Computed values

We ran DFT (r2SCAN) on Tm3Cu4Ga4 intermetallic [Immm] and found that its volume per atom is 17 Å3/atom.
We ran our DFT code (LDA) on the cation-first AlGa3As4/Ga3InAs4 interface with Ga3InAs4 under −1% strain (remark: positive if it keeps its carrier in the second material) and found that its ΔE_c is 0.397 eV.
We ran rev-vdW-DF2 on CsRbO [R-3m] and found that its volume per atom is 31 Å3/atom.
We ran DFT (r2SCAN) on TaSiSe [P4/nmm] and found that its density ρ is 8.37 g cm⁻³, its cohesive energy of the solid is 5.68 eV/atom and its electronic DOS g(E_F) is 0.354 per eV per atom.
When ScIr4In4 intermetallic [R-3m] is calculated with DFT (r2SCAN), the volume per atom is 18 Å3/atom.
When SnS doped to 10^19.42 atoms/cm³ with sodium and to 10^20.7 atoms/cm³ with germanium (grown at 200 °C, anion share 1) is calculated with our DFT code (r²SCAN) (remark: an upper limit), the log10 of the compensating charge density in cm⁻³ is 12.
When TiRu (B2) (Ru richness: 0.02) is calculated with our DFT code (PBE, five facets), the average surface energy is 1.85 J m-2, the proportion of the predominant facets is 64.2 % and the work-function variation is 143 meV.
We ran DFT (r2SCAN) on interstitial He in Ti3Cu2Ge3 [P63/mcm] and found that its He–host binding energy for a single guest atom is -1.68 eV, its volume change on inserting one He atom is 10.0 Å³ and its change in total cell magnetisation on addition of one helium atom is 0.00 Bohr magnetons.
We ran DFT (r2SCAN) on LaCeSiI [P3m1] and found that its formation enthalpy is -1.1 eV/atom.
When NaNiF3 (sodium nickel trifluoride) [Cmcm] is calculated with a learned potential, on slabs that it relaxed and DFT didn't, the average surface energy of the equilibrium crystal shape from slabs relaxed with a machine-learned potential rather than DFT is 0.67 J m-2, the area fraction of the dominant facet family in the Wulff shape (MLIP-relaxed slabs, no DFT relaxation) is 45 %, the Wulff shape flatness (MLIP-relaxed slabs, no DFT relaxation) is 1.08, the equilibrium crystal shape (ECS) elongation from MLFF-relaxed slabs without DFT relaxation is 1.14 and the sphericity Ψ of the Wulff construction from slabs optimized with a machine-learned interatomic potential and not with DFT is 0.89.
When the sodium lithium barium hydride NaLi2BaH5 [P4/mmm] is calculated with DFT (r2SCAN), the calculated band gap is 2.3 eV.
When a (0001) slab of cesium thorium zirconium arsenide CsTh2ZrAs4 [R-3m] is calculated with DFT (r2SCAN), the surface energy γ is 0.4 J m-2.
When 4H-SiC, doped with 10^17 cm⁻³ Al, grown at 1300 °C with anion share 0.8 is calculated with VASP (PBEsol with hybrid band edges), the common logarithm of the number of holes per cubic centimeter is 15.26, the decimal logarithm of the solubility in atoms per cubic centimetre is 18.73 and the dopant supersaturation is -1.03 eV.
We ran DFT (r2SCAN) on Na3SbO3 [I-43m] and found that its density ρ is 3.74 g cm⁻³, its formation energy ΔE_cp relative to the most competing phases is -51 meV/atom and its cohesive energy of the solid is 3.74 eV/atom.
When the palladium tin fluoride PdSnF8 [C2] is calculated with rev-vdW-DF2, the density ρ is 4.80 g cm⁻³ and the formation energy ΔE_cp relative to the most competing phases is 31 meV/atom.
When rock-salt CaSe [Fm-3m] is calculated with hybrid DFT (HSE06), the calculated band gap is 3.0 eV. Experimentally, it has a band gap of 3.85 eV (NaCl type, single crystal, 2 K, indirect, X conduction band to Γ valence band).